Crystal	Symmetry	Case	Functional	Surface energy [J/m^2]
Er3PdSn3	C2/m	(113) surface	r²SCAN	1.07
BiTeSe4(1 1 -1)	P2/m	-	r²SCAN+rVV10	0.28
trirutile Ta2CuO6(1 0 0)	-	-	r²SCAN	1.05
Cu18MgSr17P18(20-21)	P-3m1	-	r²SCAN	1.01
Ru4PrSb12(1 0 0)	Im-3	-	r²SCAN	0.90
(XeF2)(IF5)	I4/m	(121) surface	r²SCAN+rVV10	0.21
Zn2MgO3(1 1 0)	Cmc2_1	-	r²SCAN	1.27
Nb3BiO9(2 0 -3)	P2_1/m	-	r²SCAN	0.80